Computed values

r2SCAN+U gives Ca2CrO4Cl (Pbcm) (remark: the magnetic order is undecided) a maximum local magnetic moment of 0.76 μ_B, a saturation magnetization of 0.10 T and a magnetic energy difference ΔE = E_other − E_FM (lowest-energy other order) of 0.0 meV per magnetic atom.
r2SCAN+rVV10 predicts that Zn3MnSe4 (P-43m) has a maximum local magnetic moment of 4.26 μ_B, a saturation magnetization of 0.00 T and a magnetic energy difference ΔE = E_other − E_FM (lowest-energy other order) of -11 meV per magnetic atom.